{"compound": "clean Si(001)-2×1", "system": "reaction AsH2C(CH3)3(g) → AsHC(CH3)3* + H* (dissociative adsorption) at facing atoms of two dimer rows (bare Si and bare Si), 2.36 nm² cell", "method": "r2SCAN+rVV10", "remark": "a state with two lone dangling bonds may have a lower, spin-polarized form", "change in the cell's outward dipole (with the products adsorbed, from the surface before the step) [e Å]": 0.39}